First-principles data

formula & symmetry & case & theory & result \\
\hline
Au3P11 & Cm & - & DFT (r2SCAN) & largest component of the Pockels tensor 1.51 pm/V; largest EO figure of merit n³r 80.4 pm/V; maximum n³r/ε with ε along the applied field 5.44 pm/V \\
CaC2O4 (calcium ethanedioate) & Pmna & free carriers (electrons) & r2SCAN + SOC & peak τ-scaled power factor σS²/τ at 300 K 11 ×10¹⁰ W/(m K² s); peak τ-scaled power factor σS²/τ at 600 K 13 ×10¹⁰ W/(m K² s); peak τ-scaled power factor σS²/τ at 900 K 12 ×10¹⁰ W/(m K² s) \\